With PBEsol on HSE06 geometries, we obtain for C on B's site next to a vacancy of B in BN (F-43m) (charge -1, spin 1/2, about Cs symmetry, nucleus: B with 4 N at 1.52 to 1.59 Å, 1.52 Å from the atom with the most spin, mean of 2 alike) an isotropic ¹¹B hyperfine coupling constant of -10.7 MHz, an axial part b of the boron-11 hyperfine tensor (where A∥ = a + 2b) of 2.19 MHz, an e²qQ/h for ¹¹B of 0.51 MHz and a Voronoi atomic spin population ρ of 0.001 electrons.